r2SCAN+rVV10 run on P21/c-phase ZrO2 with 3.12% of cation sites Al, 3.12% of cation sites Y and 1.56% of O sites vacant to compensate charge, fully relaxed, single Zr30AlYO63 SQS (remark: not checked against measurements) finished: E − E_Pca2_1 = -32.1 meV per formula unit
HSE06 on r2SCAN+rVV10 geometries run on HfO2:Sc (6.25 cat%) in the monoclinic P21/c phase with compensating V_O on 1.56% of sites, fully relaxed, single Hf30Sc2O63 SQS (remark: not checked against measurements) finished: E − E_Pca2_1 = -70.4 meV per formula unit
r2SCAN+rVV10 run on Hf0.5Zr0.5O2:Sr (6.25 cat%) in the monoclinic P21/c phase with compensating V_O on 3.12% of sites, fully relaxed, single Hf15Zr15Sr2O62 SQS (remark: not checked against measurements) finished: E − E_Pca2_1 = -14.5 meV per formula unit
PBEsol run on m-phase Hf0.5Zr0.5O2 (P21/c) containing scandium at 12.5% and niobium at 12.5% of all cations, fully relaxed, single Hf12Zr12Sc4Nb4O64 SQS (remark: not checked against measurements) finished: E − E_Pca2_1 = -56.9 meV per formula unit